## ReTe2 (rhenium telluride) (space group P-1), hole carriers
r²SCAN with spin–orbit coupling results
remark: The undoped crystal's own electrons and holes change the coefficient by 10 μV/K or more up to 10¹⁹ per cm³ at 600 K and up to 10²⁰ at 900 K, and the second set's often at heavier doping and lower temperature too. Those values hang on the gap, and on giving electrons and holes the same relaxation time. r2SCAN usually makes a gap too narrow. HSE06 gives these bands a gap of 0.81 eV
thermoelectric power at 600 K and a carrier density of 1e+18 cm⁻³: 266 μV K⁻¹
thermoelectric power at 600 K and a carrier density of 1e+19 cm⁻³: 417 μV K⁻¹
thermoelectric power at 600 K and a carrier density of 1e+20 cm⁻³: 242 μV K⁻¹
thermoelectric power at 600 K and a carrier density of 1e+21 cm⁻³: 69 μV K⁻¹

## Bi2ErO4I (space group P4/mmm)
DFT (r2SCAN) results
Fröhlich coupling constant α for electrons: 1.21
polaron binding energy for electrons: 50 meV
polaronic electron mass: 0.29 m_e
mean polar LO phonon energy: 42 meV

## BaMg2B2O6 (space group P-1)
DFT (r2SCAN) results
max. polar LO freq.: 1424 1/cm

## KSbB2O6 (space group Cc)
DFT (r2SCAN) results
Fröhlich coupling constant α for electrons: 2.76
polaron binding energy for electrons: 171 meV
polaronic electron mass: 1.1 m_e
hole Fröhlich coupling constant: 7.78
mean polar LO phonon energy: 59 meV

## ordered Ba0.5Ca0.5CrO4 (space group P-3m1), hole carriers
HSE06 with spin–orbit coupling results
thermoelectric power at 600 K and a carrier density of 1e+18 cm⁻³: 736 μV K⁻¹
thermoelectric power at 600 K and a carrier density of 1e+19 cm⁻³: 538 μV K⁻¹
thermoelectric power at 600 K and a carrier density of 1e+20 cm⁻³: 340 μV K⁻¹
thermoelectric power at 600 K and a carrier density of 1e+21 cm⁻³: 148 μV K⁻¹

## double perovskite TaNdSr2O6, electron transport
hybrid DFT (HSE06) results
thermoelectric power at 900 K and a carrier density of 1e+18 cm⁻³: -702 μV K⁻¹
thermoelectric power at 900 K and a carrier density of 1e+19 cm⁻³: -505 μV K⁻¹
thermoelectric power at 900 K and a carrier density of 1e+20 cm⁻³: -318 μV K⁻¹
thermoelectric power at 900 K and a carrier density of 1e+21 cm⁻³: -164 μV K⁻¹

## MgV2O4 (space group I41/a)
hybrid DFT (HSE06) results
high-frequency dielectric constant: 4.16
refractive index: 2.04
birefringence: 0.059
electronic zero-frequency reflectivity R(0): 0.117
electronic polarizability αe: 9.16 Å³ per formula unit

## Ir5Mg2SiB2 (space group P4/mbm), electron transport
HSE06 with spin–orbit coupling results
thermoelectric power at room temperature and a carrier density of 1e+18 cm⁻³: 4 μV K⁻¹
thermoelectric power at room temperature and a carrier density of 1e+19 cm⁻³: 4 μV K⁻¹
thermoelectric power at room temperature and a carrier density of 1e+20 cm⁻³: 4 μV K⁻¹
thermoelectric power at room temperature and a carrier density of 1e+21 cm⁻³: 5 μV K⁻¹

## Fe2Sn(PO4)3 (space group R-3c)
r²SCAN+U results
remark: Force constants that were fitted to randomly displaced supercells do give a clearly imaginary mode, which these waves may have missed
rms atomic displacement of iron per Cartesian direction at 0 K: 0.040 Å
rms atomic displacement of tin per Cartesian direction at 0 K: 0.038 Å
rms atomic displacement of phosphorus per Cartesian direction at 0 K: 0.040 Å
rms atomic displacement of oxygen per Cartesian direction at 0 K: 0.062 Å

## Sr3SbN (space group P63/mmc), holes
HSE06 with spin–orbit coupling results
largest ratio of power factor to scattering time at 600 K with a thermopower of at least 100 μV/K in magnitude: 6.8 ×10¹⁰ W/(m K² s)

## LaMnO4 (lanthanum manganese oxide) (space group P2_1/c)
r²SCAN+U results
upper limit of the phonon spectrum: 905 1/cm
highest zone-center longitudinal optical phonon frequency: 891 1/cm
average phonon frequency: 354 1/cm
Debye temperature from the first moment of the phonon density of states: 680 K
largest phonon band gap: 290 1/cm
zero-point energy (ZPE): 65.9 meV per atom

## La2MoO6 (lanthanum molybdenum oxide) (space group I-42m), hole carriers
r²SCAN with spin–orbit coupling results
maximum S²σ/τ at room temperature: 30 ×10¹⁰ W/(m K² s)
maximum S²σ/τ at 600 K: 41 ×10¹⁰ W/(m K² s)
maximum S²σ/τ at 900 K: 42 ×10¹⁰ W/(m K² s)